DFT results

* AcSe4Tl2Y (space group P2/m, #10), neutral antisite Tl on the Ac sublattice, supercell size: 32 atoms, reference: pure elements: LDA ΔE_f 4.88 eV
* CuGaO3SSr2 (space group P4/nmm, #129), (100) facet, 9.6 Å thick film: HSE VBM depth below vacuum 3.58 eV
* LaPdRhSi2 (space group I-4m2, #119), (100) facet, 4.1 Å thick film: r2SCAN+SOC vacuum work function 3.86 eV
* WTi2SiC4 (space group P3m1), Ta substituting for W, 1 in 4: MS-B86bl density of states within about 0.4 eV of the Fermi energy 0.259 states/eV per atom
* BBiS4Sr (space group C2/m, #12): r²SCAN minimum distance between any two atoms 1.797 angstrom
* CoMgZr (space group Cmcm, #63): r²SCAN calculated band gap 0.00 eV
* MgAu8Al2 (space group P-1): BEEF-vdW density of states within about 0.4 eV of the Fermi energy 0.242 states/eV per atom
* RuSc2Zn2 (space group I4/mmm, #139), (110) facet, 6.8 Å thick film: HSE (remark: doubtful: it includes the strain energy of another functional's geometry) surface energy σ 1.48 J/m²
* HfNiRh4Zn2 (space group P4/mmm, #123): GGA-PBEsol a 4.271 angstrom, cell length c 6.036 angstrom
* Al4CoRh3 (space group P4/mmm, #123): GGA-PBEsol density of states within about 0.4 eV of the Fermi energy 0.316 states/eV per atom, DOS spin polarization near E_F 7.34 %, maximum local spin moment 0.329 μB
* BaCaMnTe3 (space group Cmcm, #63), Sb incorporated on the Te sublattice (6-fold site), 1 out of 18: GGA-PBEsol (remark: not the ground state) net spin magnetic moment per cell 29 μB, maximum local spin moment 4.181 μB
* MoPt4W (space group P4/mmm, #123), (110) facet, 5.8 Å thick film: PET-OMAD-S (machine-learned potential) surface energy σ 2.74 J/m²
* Ge2Mn6P (space group P-62m, #189), (10-10) facet, 5.5 Å thick film: HSE calculated band gap 0.00 eV
* Fe4Mo (space group I4/m, #87), (110) facet, 13.5 Å thick film: r²SCAN (remark: doubtful: it includes the strain energy of another functional's geometry) surface energy σ 2.83 J/m²
* Se2Te (space group C2/m, #12), atomically thin sheet, thickness of 4 layers: rVV10 calculated band gap 0.32 eV
* Cl6Cu2LaTl (space group R-3, #148): r²SCAN volume per atom 30.6 Å^3/atom
* AsIn4P2Sb (space group P3m1, #156), neutral In vacancy (next to 3 P and 1 Sb), supercell size: 32 atoms, reference: pure elements: GGA-PBEsol (remark: doubtful) ΔE_f 2.92 eV
* Zr3Ti2NbN6 (space group P3m1): HSE bulk modulus B_0 291 GPa
* NiAs-type STi, Gd incorporated on the Ti sublattice, 1 out of 18: GGA-PBEsol density of states within about 0.4 eV of the Fermi energy 0.610 states/eV per atom, DOS spin polarization near E_F -2.19 %, net spin magnetic moment per cell 7.043 μB, maximum local spin moment 6.833 μB
* LaRuIn5 (space group P4/mmm), neutral Ru interstitial, 28-atom cell, from the pure elements: vdW-DF3-opt2 (remark: doubtful: it includes the strain energy of another functional's geometry) ΔE_f 1.11 eV
* CaAgGa4 (space group C2/m): LDA density of states within about 0.4 eV of the Fermi energy 0.353 states/eV per atom
* YTiGe (space group I4/mmm): PBEsol+DMFT largest screened d-shell local moment in the paramagnetic phase 0.539 μB, max. instantaneous d moment 1.699 μB, quasiparticle mass enhancement 1.285
* AlNTi2 MAX phase, Rh incorporated on the Al sublattice, 12.5% Rh doping: HSE03 density of states within about 0.4 eV of the Fermi energy 0.347 states/eV per atom
* AlB2-type VB2 (space group P6/mmm): PBEsol+DMFT largest screened d-shell local moment in the paramagnetic phase 0.157 μB, max. instantaneous d moment 1.761 μB